* low-density a-InGaZnO4 (ρ = 5.53 g/cm³), O atom (bonded to 1 In and 2 Ga; 3.63 Å from the defect) at interstitial H (charge -1; as a hydroxyl; nearest metals In at 2.6 Å, Ga at 2.6 Å, Ga at 3.1 Å, In at 3.3 Å and Ga at 3.4 Å): DFT (r2SCAN) (remark: not checked against measurements; a learned potential made the glass; metals trap two of the electrons, and in HSE06 such forms are almost never as stable as charge +1; without the cell's charged background, about 0.2 eV higher per unit of positive charge; with the core hole its sign may differ) O 1s BE shift (initial state only) vs. mean O BE of the defect-free film 0.35 eV, O 1s binding energy shift in the initial-state approximation, relative to the same atom without the defect -0.05 eV